Calculated properties

Task: estimate the r²SCAN+rVV10 result for Zr3ZnO [Cmcm].
Answer: volume per atom 16.8 A^3/atom